First-principles data

compound; space group; system; theory; result
trigonal Mo1 S1 Te1; No. 164; two-dimensional crystal, number of layers: 2; LDA; cleavage energy Ecl 0.21 J/m²
monoclinic Bi1 Sb1 Te3; No. 12; two-dimensional crystal, number of layers: 2; LDA; E_vac − E_CBM 4.41 eV